Simulation summary

Crystal & Space group & Functional & Theoretical HISS band gap [eV] & Theoretical smallest vertical gap relative to the band gap E$_g$, both from HISS [eV] & lab value \\
\hline
NaAlTe$_2$ & I$\bar{4}$2d & HISS & 3.46 & 0.00 & - \\
CdBe$_2$Se$_3$ & Fdd2 & HISS & 3.79 & 0.00 & - \\
GaAl$_4$Sb$_5$ & Imm2 & HISS & 1.82 & 0.25 & Al0.8Ga0.2Sb (alloy, F-43m): band gap 1.49 eV (300 K, cast ingot, p-type 8.6e17 to 2.8e18 cm-3, optical) \\
Li$_2$ZnSiS$_4$ & Pna2$_1$ & HISS & 5.17 & 0.00 & Li2ZnSiS4 (orthorhombic): band gap 3.9 eV \\
zinc blende ZnSe & F$\bar{4}$3m & HISS & 2.85 & 0.00 & band gap 2.67 eV (cubic, 300 K) \\
Ag7PS6 & P213 & HISS & 2.48 & 0.00 & - \\
Ag$_2$InGaO$_4$ & P2/m & HISS & 2.49 & 0.12 & - \\
Mg3Al2N4 & C2/c & HISS & 4.99 & 0.00 & - \\